Relaxed structures from a DFT study of these cases:
- an N vacancy with added H and F near the interface of Si3N4 on Si(001)
- an N vacancy near the interface of Si3N4 on Si(001)

They can include metastable forms and reference structures, such as a clean host or a free molecule. Learned potentials proposed many of the starting structures, and made any amorphous part.

A periodic cell (FH19N71Si163, charge -1), relaxed in r2SCAN:
254
Lattice="11.5491 0 0 0 11.5491 0 0.5542 0.4135 28.1478" pbc="T T T"
N 6.845 3.523 0.021
Si 6.556 8.942 0.047
N 11.385 5.014 0.077
N 6.551 10.631 0.124
H 0.089 5.98 0.249
N 4.025 3.917 0.462
N 4.152 0.223 0.574
Si 9.704 0.446 0.8
Si 9.913 4.546 0.977
Si 9.706 8.455 0.981
Si 2.464 3.451 1.139
Si 5.628 3.789 1.211
Si 2.543 11.514 1.237
Si 2.812 7.717 1.322
Si 5.641 11.409 1.412
Si 5.206 7.826 1.547
Si 9.962 2.36 2.216
Si 2.12 5.657 2.338
Si 9.763 6.377 2.377
Si 5.879 5.799 2.506
Si 9.623 10.197 2.486
Si 5.989 1.912 2.574
Si 2.162 9.629 2.571
Si 2.261 1.801 2.701
Si 5.713 9.672 2.928
Si 8.033 2.158 3.722
Si 0.184 6.05 3.697
Si 0.199 2.144 3.784
Si 7.868 6.041 3.772
Si 0.099 9.878 3.762
Si 3.962 5.766 3.885
Si 4.141 1.929 4.048
Si 7.82 9.842 3.955
Si 3.837 9.727 4.217
Si 0.19 4.103 5.106
Si 7.931 4.072 5.118
Si 0.173 7.92 5.137
Si 0.171 0.22 5.185
Si 7.894 0.267 5.222
Si 7.854 7.879 5.241
Si 4.05 3.923 5.3
Si 3.951 7.694 5.317
Si 4.003 0.12 5.481
Si 9.837 4.051 6.51
Si 9.818 7.854 6.546
Si 9.819 0.177 6.586
Si 2.069 4.027 6.565
Si 6.023 4.028 6.562
Si 2.026 7.842 6.615
Si 5.933 7.835 6.599
Si 2.017 0.201 6.682
Si 6.008 0.188 6.671
Si 9.827 2.142 7.908
Si 9.83 5.941 7.925
Si 9.824 9.771 7.932
Si 2.05 2.148 7.986
Si 5.983 2.139 7.976
Si 2.067 5.928 7.964
Si 5.98 5.93 7.962
Si 2.076 9.769 7.969
Si 5.974 9.764 7.959
Si 4.019 2.15 9.299
Si 7.924 2.139 9.3
Si 11.698 2.147 9.349
Si 7.913 5.941 9.302
Si 11.722 5.929 9.337
Si 4.024 5.954 9.294
Si 4.028 9.777 9.302
Si 7.898 9.755 9.301
Si 11.727 9.752 9.346
Si 4.034 0.181 10.602
Si 7.918 0.178 10.594
Si 11.736 0.177 10.635
Si 7.9 4.048 10.697
Si 4.017 4.062 10.687
Si 11.732 4.056 10.743
Si 7.905 7.844 10.684
Si 11.742 7.824 10.733
Si 4.032 7.853 10.699
Si 5.981 0.21 11.913
Si 2.123 0.209 11.974
Si 5.949 4.066 12.033
Si 5.979 7.821 12.047
Si 9.82 11.689 11.977
Si 2.127 4.082 12.099
Si 9.806 4.07 12.076
Si 2.126 7.827 12.116
Si 9.802 7.834 12.074
Si 6.056 9.838 13.245
Si 5.915 2.104 13.311
Si 9.846 2.072 13.287
Si 2.096 9.85 13.336
Si 2.179 2.109 13.371
Si 9.853 9.785 13.379
Si 5.911 5.925 13.502
Si 9.78 5.962 13.507
Si 2.144 5.935 13.602
Si 7.887 2.008 14.544
Si 4.118 9.931 14.506
Si 11.767 2.061 14.636
Si 7.916 9.751 14.699
Si 4.072 2.182 14.803
Si 11.761 9.834 14.779
Si 7.825 5.851 14.881
Si 11.699 5.965 14.905
Si 4.075 5.926 15.065
Si 11.678 3.895 16.05
Si 4.135 8.176 15.975
Si 4.149 11.724 16.001
Si 7.952 11.727 15.981
Si 11.738 0.253 16.122
Si 7.877 3.751 16.065
Si 7.792 7.856 16.141
Si 11.854 7.95 16.229
Si 4.059 3.894 16.488
H 9.624 9.785 17.177
Si 9.806 3.184 17.264
Si 1.918 4.665 17.299
Si 9.764 8.291 17.298
Si 2.228 11.62 17.319
Si 9.766 0.722 17.399
Si 2.353 8.594 17.406
Si 6.086 11.675 17.376
Si 5.919 8.508 17.465
Si 6.169 3.217 17.611
N 6.091 10.11 18.18
N 2.113 10.162 18.272
F 2.542 1.283 18.355
N 6.273 1.538 18.445
N 2.764 7.417 18.619
N 9.764 4.032 18.849
H 6.367 6.629 18.792
N 5.663 7.362 18.756
H 11.91 0.856 18.907
N 6.624 4.317 18.948
H 6.825 10.056 18.9
N 1.295 4.622 19.002
H 11.576 7.219 18.971
Si 4.188 6.835 19.439
N 3.993 5.108 19.469
N 11.073 9.908 19.521
Si 1.346 7.333 19.619
Si 9.802 8.671 19.605
Si 9.811 11.131 19.577
Si 8.204 4.058 19.671
Si 11.301 4.205 19.712
Si 1.21 10.154 19.803
N 8.63 9.955 20.074
Si 6.392 1.67 20.204
Si 5.341 4.272 20.182
Si 2.443 4.928 20.302
Si 11.882 1.129 20.366
N 7.791 2.616 20.634
N 11.884 2.804 20.585
N 1.633 8.756 20.59
N 5.075 2.676 20.696
N 10.309 0.592 20.849
N 1.753 6.365 20.917
H 3.972 10.268 20.881
N 1.488 11.49 20.932
N 9.296 7.721 20.997
H 9.691 1.347 21.138
N 8.374 5.043 21.092
H 6.076 8.617 21.083
N 10.952 5.038 21.245
N 4.177 7.175 21.217
N 5.976 0.533 21.5
H 6.499 5.758 21.594
Si 2.606 7.766 21.567
Si 8.308 9.15 21.598
N 5.767 5.062 21.67
Si 9.6 6.119 21.679
N 3.068 4.348 21.822
N 6.583 9.169 21.775
N 3.961 10.379 21.898
Si 11.211 3.479 22.013
Si 8.242 3.6 22.01
Si 4.866 1.765 22.149
Si 4.278 5.685 22.216
Si 5.681 10.548 22.297
Si 2.624 11.444 22.282
N 3.159 1.543 22.387
N 9.74 2.823 22.418
H 11.591 8.736 22.46
Si 2.49 3.076 22.834
H 10.991 11.497 22.817
N 11.311 7.972 23.065
N 0.794 3.003 23.178
N 2.423 8.086 23.158
N 8.945 9.513 23.225
N 9.295 6.392 23.423
N 7.936 3.803 23.734
N 5.427 2.016 23.811
Si 9.814 8.069 23.827
N 10.881 11.485 23.833
N 8.208 0.933 23.857
Si 9.065 2.419 23.923
N 4.211 5.923 23.921
Si 1.105 7.424 23.942
N 2.103 10.822 23.871
N 6.038 10.807 24.009
N 1.351 5.778 24.085
Si 9.213 11.06 24.173
H 4.436 7.913 24.258
Si 6.573 0.868 24.441
N 3.054 3.506 24.377
Si 2.666 9.233 24.375
H 0.581 5.264 24.501
Si 8.38 5.319 24.484
Si 2.813 5.184 24.741
N 4.301 8.799 24.736
Si 11.963 2.725 24.817
Si 0.779 11.516 24.797
N 7.033 6.294 24.891
Si 5.489 5.62 25.02
N 10.257 2.498 25.075
Si 4.449 2.777 25.06
Si 5.558 9.758 25.301
N 1.397 8.404 25.361
N 1.266 1.474 25.535
N 10.087 8.38 25.559
N 5.224 4.117 25.788
N 11.939 4.07 25.881
N 8.79 10.821 25.852
N 9.108 4.876 26.017
N 6.567 1.001 26.188
Si 10.302 3.713 26.247
N 11.872 10.693 26.171
N 3.908 1.714 26.309
N 6.975 8.826 26.291
Si 11.651 9.014 26.281
Si 6.757 7.062 26.45
Si 8.811 9.211 26.356
N 2.803 5.322 26.482
N 4.749 10.569 26.535
N 5.186 6.495 26.576
Si 2.289 1.703 26.935
Si 5.028 0.628 27.001
H 4.045 10.025 27.016
Si 7.994 11.927 27.027
Si 1.403 4.559 27.145
Si 4.429 5.042 27.068
H 10.273 3.253 27.634
Si 8.574 5.073 27.683
N 7.783 6.573 27.694
Si 11.991 11.057 27.844
N 9.033 1.316 27.893
N 2.041 3.169 27.932
H 2.99 8.316 28.037
N 11.599 9.224 28.049
N 2.03 11.872 27.997
H 7.736 2.968 28.111
H 8.377 7.303 28.076
N 8.837 8.992 28.068

A periodic cell (FH19N71Si163, net moment 1 μB), relaxed in r2SCAN:
254
Lattice="11.5491 0 0 0 11.5491 0 0.5542 0.4135 28.1478" pbc="T T T"
N 6.844 3.522 0.023
Si 6.553 8.942 0.047
N 11.386 5.014 0.079
N 6.551 10.631 0.125
H 0.087 5.982 0.245
N 4.023 3.922 0.463
N 4.152 0.219 0.575
Si 9.705 0.447 0.796
Si 9.913 4.548 0.978
Si 9.705 8.453 0.981
Si 2.464 3.453 1.141
Si 5.627 3.793 1.211
Si 2.544 11.515 1.241
Si 2.81 7.724 1.326
Si 5.642 11.411 1.412
Si 5.204 7.831 1.55
Si 9.963 2.364 2.213
Si 2.12 5.664 2.34
Si 9.764 6.381 2.377
Si 5.879 5.805 2.506
Si 9.623 10.2 2.483
Si 5.989 1.917 2.574
Si 2.163 9.635 2.578
Si 2.263 1.804 2.704
Si 5.714 9.678 2.931
Si 8.033 2.167 3.719
Si 0.184 6.062 3.698
Si 0.2 2.154 3.782
Si 7.868 6.051 3.77
Si 0.098 9.889 3.763
Si 3.962 5.777 3.886
Si 7.822 9.852 3.955
Si 4.144 1.94 4.051
Si 3.84 9.74 4.221
Si 0.19 4.115 5.103
Si 7.932 4.084 5.114
Si 0.172 7.934 5.138
Si 0.17 0.233 5.184
Si 7.896 0.279 5.22
Si 7.856 7.891 5.24
Si 4.052 3.936 5.301
Si 3.954 7.707 5.319
Si 4.006 0.133 5.486
Si 9.838 4.068 6.506
Si 9.816 7.871 6.548
Si 9.818 0.195 6.587
Si 2.069 4.044 6.561
Si 6.027 4.046 6.56
Si 2.027 7.859 6.612
Si 5.937 7.852 6.6
Si 2.017 0.217 6.68
Si 6.015 0.205 6.673
Si 9.827 2.163 7.906
Si 9.832 5.957 7.922
Si 9.822 9.791 7.935
Si 2.05 2.166 7.982
Si 5.988 2.16 7.976
Si 2.069 5.945 7.959
Si 5.985 5.948 7.961
Si 2.078 9.787 7.967
Si 5.981 9.781 7.962
Si 4.021 2.172 9.29
Si 7.927 2.166 9.304
Si 11.698 2.167 9.344
Si 11.724 5.948 9.332
Si 4.026 5.976 9.287
Si 7.917 5.965 9.302
Si 4.031 9.802 9.295
Si 7.902 9.782 9.313
Si 11.728 9.772 9.342
Si 4.034 0.207 10.595
Si 7.916 0.212 10.605
Si 11.732 0.198 10.627
Si 4.02 4.085 10.677
Si 7.905 4.077 10.701
Si 11.732 4.077 10.736
Si 11.745 7.844 10.728
Si 4.039 7.879 10.687
Si 7.917 7.865 10.689
Si 5.972 0.245 11.919
Si 2.121 0.233 11.959
Si 5.946 4.091 12.031
Si 5.982 7.856 12.038
Si 9.823 11.709 11.98
Si 2.13 4.104 12.088
Si 9.815 4.091 12.085
Si 2.134 7.866 12.101
Si 9.816 7.858 12.086
Si 6.064 9.869 13.24
Si 5.908 2.14 13.325
Si 9.842 2.09 13.293
Si 2.1 9.882 13.327
Si 2.165 2.134 13.356
Si 9.858 9.813 13.389
Si 5.933 5.957 13.489
Si 9.784 5.981 13.524
Si 2.157 5.969 13.572
Si 7.883 2.02 14.549
Si 4.123 9.975 14.488
Si 11.769 2.086 14.636
Si 7.917 9.772 14.699
Si 4.037 2.213 14.799
Si 11.773 9.887 14.78
Si 7.826 5.873 14.893
Si 11.724 6.024 14.884
Si 4.096 5.988 15.023
Si 11.661 3.953 16.025
Si 4.139 8.227 15.959
Si 7.959 11.742 15.986
Si 4.153 11.753 16.002
Si 7.868 3.764 16.063
Si 7.782 7.879 16.141
Si 11.764 0.297 16.151
Si 11.838 8.004 16.216
Si 4.067 3.962 16.473
H 9.616 9.796 17.173
Si 9.799 3.2 17.275
Si 9.752 8.302 17.3
Si 9.772 0.73 17.404
Si 2.349 8.582 17.386
Si 2.26 11.612 17.358
Si 6.091 11.693 17.375
Si 1.893 3.836 17.461
Si 5.912 8.528 17.466
Si 6.173 3.239 17.638
N 6.087 10.13 18.18
N 2.106 10.13 18.257
N 6.267 1.56 18.442
F 2.659 1.159 18.492
N 2.747 7.346 18.542
N 5.638 7.365 18.733
H 6.385 6.682 18.837
H 0.378 0.858 18.912
N 9.768 4.028 18.86
H 11.569 7.159 18.917
H 6.817 10.074 18.905
N 6.638 4.327 18.961
N 1.312 4.528 18.991
Si 4.172 6.804 19.409
N 4.005 5.073 19.451
N 11.065 9.897 19.51
Si 1.341 7.288 19.561
Si 9.791 8.664 19.607
Si 9.806 11.121 19.583
Si 8.211 4.055 19.691
Si 11.294 4.174 19.74
Si 1.202 10.126 19.795
N 8.623 9.947 20.071
Si 6.393 1.668 20.213
Si 5.353 4.27 20.197
Si 2.463 4.887 20.29
Si 11.884 1.102 20.38
N 1.627 8.705 20.535
N 7.794 2.61 20.638
N 11.873 2.775 20.606
N 5.081 2.675 20.705
N 10.307 0.572 20.855
N 1.74 6.319 20.861
H 3.974 10.259 20.875
N 1.482 11.451 20.934
N 9.289 7.709 20.991
N 8.38 5.033 21.107
H 6.071 8.613 21.074
H 9.699 1.331 21.157
N 4.151 7.15 21.187
N 10.955 5.019 21.253
N 5.974 0.524 21.494
Si 2.576 7.725 21.539
H 6.497 5.769 21.607
Si 8.304 9.141 21.603
N 5.768 5.069 21.676
Si 9.605 6.113 21.691
N 3.072 4.334 21.82
N 6.579 9.158 21.772
N 3.962 10.368 21.892
Si 11.209 3.46 22.034
Si 8.243 3.588 22.025
Si 4.863 1.754 22.153
Si 4.271 5.679 22.217
Si 5.679 10.537 22.298
Si 2.625 11.428 22.281
N 3.153 1.532 22.377
N 9.736 2.805 22.429
H 11.579 8.75 22.489
Si 2.49 3.063 22.839
H 10.993 11.48 22.821
N 11.299 7.954 23.05
N 2.405 8.072 23.128
N 0.796 2.989 23.19
N 8.944 9.504 23.224
N 9.295 6.382 23.428
N 7.935 3.793 23.743
N 5.424 2.005 23.81
Si 9.81 8.06 23.834
N 10.881 11.474 23.837
N 8.205 0.922 23.858
Si 9.061 2.407 23.938
N 4.205 5.921 23.918
Si 1.095 7.409 23.932
N 2.102 10.81 23.864
N 6.035 10.798 24.006
N 1.347 5.763 24.075
Si 9.213 11.052 24.177
H 4.434 7.9 24.252
Si 6.57 0.857 24.443
N 3.058 3.499 24.376
Si 2.661 9.216 24.354
H 0.581 5.251 24.504
Si 8.377 5.311 24.492
Si 2.809 5.177 24.74
N 4.295 8.791 24.718
Si 11.961 2.715 24.829
Si 0.784 11.507 24.799
N 7.031 6.291 24.89
Si 5.486 5.619 25.019
N 10.255 2.489 25.086
Si 4.45 2.771 25.064
N 1.391 8.393 25.344
Si 5.55 9.748 25.298
N 1.27 1.464 25.539
N 10.086 8.376 25.56
N 5.222 4.116 25.786
N 11.938 4.064 25.884
N 8.792 10.816 25.855
N 9.107 4.872 26.021
N 6.565 0.993 26.187
N 11.883 10.682 26.172
N 3.909 1.71 26.312
Si 10.301 3.71 26.255
N 6.971 8.823 26.291
Si 11.654 9.005 26.279
Si 8.81 9.206 26.359
N 2.799 5.319 26.479
Si 6.754 7.06 26.45
N 4.742 10.562 26.531
N 5.181 6.496 26.571
Si 2.291 1.699 26.94
Si 5.026 0.619 27.001
H 4.033 10.021 27.01
Si 7.994 11.924 27.028
Si 1.402 4.557 27.148
Si 4.426 5.042 27.066
H 10.274 3.255 27.643
Si 8.572 5.073 27.687
N 7.778 6.571 27.695
Si 11.994 11.051 27.844
N 9.032 1.317 27.891
N 2.042 3.167 27.935
H 2.987 8.327 28.043
N 11.599 9.217 28.048
N 2.03 11.869 28.002
H 7.734 2.967 28.114
H 8.37 7.303 28.078
N 8.834 8.989 28.07

A periodic cell (FH19N71Si163, charge +1), relaxed in r2SCAN:
254
Lattice="11.5491 0 0 0 11.5491 0 0.5542 0.4135 28.1478" pbc="T T T"
N 6.844 3.521 0.026
N 11.386 5.015 0.083
Si 6.555 8.942 0.055
N 6.55 10.631 0.128
H 0.087 5.983 0.25
N 4.024 3.923 0.467
N 4.152 0.217 0.578
Si 9.707 0.445 0.8
Si 9.915 4.547 0.984
Si 9.707 8.451 0.984
Si 2.466 3.452 1.147
Si 5.628 3.791 1.215
Si 2.545 11.512 1.245
Si 2.81 7.721 1.327
Si 5.641 11.41 1.417
Si 5.203 7.828 1.553
Si 9.965 2.361 2.216
Si 2.12 5.661 2.342
Si 9.764 6.38 2.38
Si 5.88 5.802 2.508
Si 9.624 10.198 2.486
Si 5.99 1.914 2.578
Si 2.163 9.632 2.58
Si 2.265 1.8 2.708
Si 5.714 9.675 2.934
Si 8.035 2.163 3.72
Si 0.184 6.058 3.699
Si 0.201 2.149 3.785
Si 7.868 6.048 3.771
Si 0.098 9.885 3.764
Si 3.963 5.773 3.887
Si 7.822 9.848 3.956
Si 4.146 1.934 4.054
Si 3.839 9.735 4.223
Si 0.191 4.111 5.103
Si 7.933 4.079 5.112
Si 0.172 7.93 5.138
Si 0.17 0.227 5.187
Si 7.897 0.275 5.22
Si 7.856 7.887 5.239
Si 4.052 3.93 5.3
Si 3.955 7.701 5.319
Si 4.008 0.126 5.49
Si 9.838 4.062 6.504
Si 9.816 7.866 6.546
Si 9.817 0.189 6.588
Si 2.07 4.038 6.559
Si 6.028 4.039 6.557
Si 5.938 7.846 6.598
Si 2.027 7.853 6.611
Si 2.017 0.211 6.681
Si 6.018 0.197 6.675
Si 9.826 2.158 7.904
Si 9.831 5.951 7.919
Si 9.819 9.783 7.936
Si 2.05 2.161 7.98
Si 5.989 2.156 7.973
Si 2.068 5.939 7.955
Si 5.985 5.94 7.956
Si 2.078 9.779 7.966
Si 5.984 9.771 7.964
Si 4.022 2.165 9.285
Si 7.928 2.161 9.301
Si 11.698 2.161 9.34
Si 11.723 5.942 9.326
Si 4.026 5.969 9.28
Si 7.916 5.955 9.296
Si 4.032 9.793 9.292
Si 7.903 9.768 9.322
Si 11.727 9.764 9.339
Si 4.037 0.2 10.588
Si 7.918 0.206 10.6
Si 11.731 0.191 10.62
Si 4.022 4.08 10.67
Si 7.905 4.072 10.699
Si 11.729 4.072 10.73
Si 7.916 7.842 10.696
Si 11.742 7.835 10.723
Si 4.041 7.869 10.682
Si 2.122 0.222 11.947
Si 5.973 0.236 11.911
Si 5.944 4.085 12.027
Si 5.976 7.845 12.043
Si 9.825 11.699 11.974
Si 2.129 4.097 12.076
Si 9.815 4.084 12.083
Si 9.82 7.837 12.09
Si 2.133 7.863 12.09
Si 6.066 9.863 13.233
Si 2.169 2.126 13.339
Si 5.915 2.133 13.315
Si 9.835 2.084 13.285
Si 2.102 9.876 13.319
Si 9.845 9.797 13.375
Si 5.937 5.943 13.497
Si 9.789 5.96 13.542
Si 2.157 5.962 13.557
Si 7.882 2.009 14.546
Si 4.126 9.972 14.476
Si 11.773 2.056 14.611
Si 7.913 9.763 14.697
Si 11.76 9.858 14.748
Si 4.039 2.193 14.781
Si 7.827 5.869 14.907
Si 11.75 6.024 14.898
Si 4.08 6.004 15.014
Si 11.632 3.911 16.02
Si 4.148 8.241 15.963
Si 4.149 11.743 16
Si 7.943 11.732 15.982
Si 11.712 0.258 16.108
Si 7.87 3.753 16.059
Si 7.786 7.878 16.148
Si 11.844 8.015 16.229
Si 4.125 3.946 16.454
H 9.62 9.798 17.17
Si 9.78 3.174 17.292
Si 9.754 8.305 17.308
Si 2.205 11.632 17.285
Si 9.754 0.71 17.407
Si 1.91 4.033 17.432
Si 2.363 8.624 17.388
Si 6.084 11.688 17.383
Si 5.92 8.528 17.473
Si 6.2 3.224 17.655
F 2.47 1.397 18.243
N 6.088 10.128 18.188
N 2.117 10.19 18.26
N 6.27 1.556 18.45
N 2.755 7.359 18.525
N 5.641 7.364 18.736
H 11.907 0.864 18.919
N 9.76 4.021 18.862
H 6.4 6.701 18.868
H 11.586 7.15 18.887
H 6.816 10.076 18.917
N 6.638 4.326 18.964
N 1.329 4.463 18.983
N 4.001 5.072 19.441
Si 4.175 6.809 19.411
Si 1.347 7.318 19.544
N 11.068 9.905 19.511
Si 9.789 8.671 19.616
Si 9.804 11.125 19.593
Si 8.205 4.057 19.705
Si 11.271 4.165 19.752
Si 1.204 10.15 19.795
N 8.624 9.953 20.078
Si 6.393 1.667 20.227
Si 5.351 4.269 20.201
Si 2.477 4.887 20.304
Si 11.881 1.111 20.387
N 1.64 8.72 20.518
N 7.793 2.614 20.647
N 11.879 2.786 20.611
N 5.077 2.675 20.706
N 1.733 6.321 20.825
N 10.307 0.582 20.858
H 3.981 10.276 20.874
N 1.494 11.472 20.927
N 9.285 7.712 20.99
N 8.381 5.036 21.113
H 6.076 8.627 21.064
H 9.7 1.331 21.185
N 10.955 5.024 21.249
N 4.143 7.148 21.183
N 5.973 0.525 21.5
Si 2.571 7.728 21.534
H 6.503 5.768 21.606
Si 8.303 9.144 21.614
N 5.765 5.077 21.67
Si 9.602 6.122 21.699
N 3.073 4.34 21.825
N 6.578 9.16 21.773
N 3.963 10.373 21.892
Si 11.213 3.468 22.048
Si 8.246 3.591 22.037
Si 4.866 1.757 22.165
Si 4.276 5.688 22.228
Si 5.679 10.537 22.308
Si 2.63 11.434 22.289
N 3.156 1.538 22.381
N 9.741 2.809 22.433
H 11.576 8.77 22.52
H 10.996 11.476 22.826
Si 2.494 3.065 22.851
N 11.295 7.95 23.047
N 2.398 8.071 23.12
N 0.8 2.992 23.194
N 8.946 9.505 23.228
N 9.297 6.382 23.432
N 7.937 3.794 23.748
N 5.428 2.008 23.816
Si 9.81 8.06 23.843
N 10.882 11.475 23.841
N 8.207 0.924 23.86
Si 9.064 2.407 23.946
N 4.209 5.926 23.923
Si 1.092 7.407 23.934
N 2.1 10.81 23.861
N 6.036 10.799 24.011
N 1.349 5.762 24.074
Si 9.214 11.054 24.185
H 4.435 7.897 24.253
N 3.064 3.505 24.381
Si 2.661 9.215 24.352
Si 6.573 0.857 24.451
H 0.588 5.253 24.518
Si 8.379 5.312 24.502
Si 2.811 5.181 24.749
N 4.296 8.794 24.709
Si 11.964 2.716 24.837
Si 0.785 11.508 24.804
N 7.034 6.294 24.894
Si 5.489 5.622 25.028
N 10.259 2.491 25.09
Si 4.455 2.773 25.074
N 1.391 8.394 25.34
Si 5.55 9.746 25.304
N 1.276 1.465 25.539
N 10.087 8.378 25.564
N 5.224 4.12 25.792
N 11.941 4.067 25.887
N 8.792 10.817 25.859
N 9.11 4.872 26.026
N 6.566 0.993 26.191
N 11.887 10.681 26.175
N 3.912 1.71 26.316
Si 10.304 3.711 26.262
N 6.972 8.825 26.293
Si 11.656 9.005 26.284
Si 8.809 9.207 26.365
N 2.8 5.324 26.485
Si 6.756 7.063 26.457
N 4.738 10.561 26.532
N 5.182 6.5 26.575
Si 2.293 1.699 26.946
Si 5.027 0.618 27.007
H 4.035 10.019 27.017
Si 7.995 11.925 27.035
Si 4.428 5.045 27.074
Si 1.403 4.558 27.155
H 10.278 3.251 27.648
Si 8.573 5.072 27.694
N 7.781 6.571 27.699
Si 11.996 11.05 27.849
N 9.035 1.317 27.894
N 2.044 3.168 27.938
H 2.987 8.324 28.044
N 2.031 11.869 28.006
H 7.736 2.966 28.117
H 8.372 7.302 28.086
N 8.835 8.989 28.074
N 11.601 9.215 28.051
